First-principles data

SiBCN (amorphous, 8 at% H, model formula Si₂₈B₂₄N₅₄C₈H₁₀), reaction B-C + H2O → B-OH + H-C of one molecule with one B-C bond, at one 1.61 Å bond picked as typical, with the attacked B bonded to 2 N and 1 C, and the leaving C to 1 B and 3 Si at angles of 102°, 110° and 132° to the bond, before the molecule comes by r2SCAN+rVV10 (remark: the glass is a bond-switching model) -> net atomic charge on the attacked B (Bader) 2.17 e, Bader charge on the leaving C atom -2.74 e